crystal  case  method  remark  result
GaN (gallium(III) nitride)  B-for-Ga substitution adjacent to a native N interstitial (B_Ga–Nᵢ), charge 0, Cs symmetry, local vibrational mode: the highest of 10, an asymmetric N-N-B stretch  PBEsol at r2SCAN's lattice  -  harmonic vibrational wavenumber 1292 cm^-1
clean Au(111)  ordered monolayer of the sulfonic acid C8H18O3S (R-SO3H → RSO3* + ½ H2, R = octyl)  r2SCAN+rVV10 on rev-vdW-DF2 geometries  not checked against measurements; without the herringbone reconstruction; a small difference, which magnifies errors  ΔE_rxn per additional molecule for a coverage change from 3.43 to 3.92 nm⁻² (exothermic if negative) -1.3 eV; ΔE_rxn per additional molecule for a coverage change from 3.92 to 4.58 nm⁻² (exothermic if negative) -1.5 eV
coherently strained Cu film on bare cubic TaN(100)  -  rev-vdW-DF2  the same calculation in r2SCAN+rVV10 missed its lab check on wetting; depends on the slab's thickness, as the crystal is unstable; a layer relaxed to another structure in this method; includes a change of the substrate itself; a soft, vacancy-free slab, unlike the real crystal  energy per atom to add ML 2, referenced to strain-free bulk metal -0.42 eV
an extra F atom in amorphous Ta75Si25  in one cell, at the highest saddle of the easiest endless path, with nearby atoms Ta 2.14, Ta 2.17, Ta 2.29, Ta 2.31 Å away, without zero-point energy  DFT-r2SCAN  not checked against measurements; a most stable site has a host atom moved to another place, and a lower one may have been missed; for H in metallic glasses such barriers are mostly above the measured ones; a learned potential made the glass  activation energy for diffusion 1.69 eV
α-cristobalite SiO2(101) with 4.9 single silanols per nm²  reaction O-W(NtBu)2(NMe2)* + NH3 → O-W(NtBu)2(NH2)* + HNMe2 (co-reactant's ligand exchange; following O-H* + W(NtBu)2(NMe2)2 → O-W(NtBu)2(NMe2)* + HNMe2; the grafted W is bonded to one O of the surface), 1.63 nm² cell  r2SCAN+rVV10  not checked against measurements  E(pre-reaction complex) − E(surface) − E(gas-phase reactant) -0.71 eV; ΔE_rxn (separated reactants → separated products) 0.47 eV; final-state energy with the by-product desorbed, referenced to the isolated reactants (best site found) 0.30 eV; energy of the adsorbed products relative to the separated reactants, prior to desorption 0.11 eV; gaseous product desorption energy 0.36 eV
bond-breaking step that turns adsorbed Al(C₂H₅)₃F into adsorbed Al(C₂H₅)₃ plus fluorine adatom on Al/Ru-terminated RuAl(110)  -  harmonic transition-state theory on optB88-vdW//rev-vdW-DF2  the same calculation in rev-vdW-DF2 missed its lab check on barriers  log₁₀(k_−1/s⁻¹), reverse step, per site with θ = 1 for each reacting adsorbate, T = 300 °C 11.2
amorphous In-Ga-O with In:Ga = 2:1  O atom (bonded to 2 In and 1 Ga at 1.93 to 2.16 Å), defect-free, melt-quenched sample 5  r2SCAN with semicore states  such values missed their lab check; a learned potential made the glass  C_Q (e²qQ/h) of ¹⁷O 4.39 MHz
amorphous In-Ga-O with In:Ga = 1:5  O atom (bonded to 4 Ga; to 3 Ga without the defect; 3.79 Å from the defect) at interstitial H (charge -1; as a hydroxyl; nearest metals Ga at 2.5 Å, In at 2.7 Å, Ga at 2.7 Å, Ga at 2.9 Å and Ga at 2.9 Å)  DFT-r2SCAN  not checked against measurements; a learned potential made the glass; metals trap two of the electrons, and in HSE06 such forms are almost never as stable as charge +1; without the cell's charged background, about 0.2 eV higher per unit of positive charge; with the core hole its sign may differ  initial-state O 1s core-level binding energy shift relative to the O average in the defect-free film 0.04 eV; initial-state chemical shift of the O 1s XPS binding energy from the same atom's defect-free value 0.13 eV